| Crystal | Space group | Case | Theory | Remark | Result |
|---|---|---|---|---|---|
| beta-gallia | C2/m, monoclinic | zinc on the gallium site next to calcium on the gallium site (ZnGa–CaGa), charge -1, spin 1/2, on the Ga site with 4 O at a mean 1.84 Å and the Ga site with 6 O at a mean 2.00 Å, about C1 symmetry, nucleus: O with 3 Ga at 1.86 to 1.98 Å, 2.98 Å from the atom with the most spin | DFT-HSE06 | - | principal ¹⁷O hyperfine value (smallest in size) 1.71 MHz; principal ¹⁷O hyperfine value (middle in size) 1.74 MHz; principal ¹⁷O hyperfine value (largest in size) -11.3 MHz; core-polarization part of the isotropic ¹⁷O hyperfine coupling 3.53 MHz |
| sapphire (aluminium oxide) | - | gallium on the aluminum site next to carbon on the aluminum site (GaAl–CAl), charge +2, spin 1/2, about C1 symmetry, nucleus: C with 3 O at 1.28 to 1.30 Å, part of the defect, 2.87 Å from the atom with the most spin | r2SCAN on HSE06 geometries | in a test radical the isotropic part was over 25% off the all-electron value | isotropic ¹³C hyperfine coupling a -0.01 MHz; axial ¹³C hyperfine coupling b (A∥ = a + 2b) 0.70 MHz |